Task: estimate the DFT (r2SCAN) result for orthorhombic BaSn2F11 (Cmmm).
Answer: bulk modulus 42 GPa

Q: What does DFT (r2SCAN) give for orthorhombic CrRu2Ir5 (Fmm2)?
A: The bulk modulus is 330 GPa.

Task: estimate the DFT (r2SCAN) result for hexagonal Ti3Fe2Al3 (P-62m).
Answer: bulk modulus 113 GPa

Q: What does DFT (r2SCAN) give for Sc3Cu2 (P4/mmm)?
A: The bulk modulus is 82 GPa.